With LDA (VWN), we obtain for Fe6AgNi in P-6m2 a magnetization M of 1.18 μ_B/atom. With CHGNet 0.3.0 (machine-learned potential), we obtain for rocksalt lanthanum monoarsenide ((001)-plane biaxial strain: -3.6%, cell clamped out of plane) an E(ε) − E(0) of 37.60 meV/atom and an average in-plane normal stress (+ tensile, − compressive) of -5.786 GPa.